Simulation summary

Formula  Space group  Functional  Principal component of the electric field gradient at the yttrium site [×10²¹ V/m²]  Quadrupole asymmetry parameter for yttrium
Li4Y3NpSe8  R-3m  DFT (r2SCAN)  0.78  0.24